Calculated properties

DD-r2SCAN run on ordered Hf0.5Zr0.5O2 (Pc, #7), rhodium incorporated on the hafnium sublattice (Rh_{Hf}), N↑ − N↓ equivalent to 2 μB at q = +1 and 1 μB at q = 0 (remark: such values missed their lab check) finished: vertical emission energy for radiative electron capture at charge state +1 = 3.88 eV, vertical optical ionization energy, electron to the conduction band, initial charge state 0 = 5.85 eV
DFT-r2SCAN run on amorphous indium-gallium oxide (1:5 In:Ga), Ga atom (with a share of the trapped electrons; neighbours O at 1.93, 1.97 and 2.00 Å; nearest metal Ga at 3.08 Å; 2.16 Å from the defect) at interstitial H (charge -1; as a hydroxyl; nearest metals Ga at 2.2 Å, Ga at 2.3 Å, In at 2.7 Å, Ga at 3.3 Å and Ga at 3.6 Å) (remark: a learned potential made the glass; the structure isn't a minimum in HSE06; it may ionize in a larger cell; metals trap two of the electrons, and in HSE06 such forms are almost never as stable as charge +1) finished: sphere-projected s population difference for the same atom (defective minus defect-free) = 0.23